DFT results

According to GFN1-xTB (tight binding), ordered Zr0.5Ti0.5SeS (P2/m) (remark: doubtful: it includes the strain energy of another functional's geometry) has an energy relative to the composition-weighted average of ZrTiSe4 and ZrTiS4 in their P2/m forms of -55.35 meV/atom.